BaSrAu (space group P2/m) / r2SCAN meta-GGA (remark: doubtful) / energy of mixing from Ba2Au and Sr2Au in the P-3m1 structure 4.084 meV/atom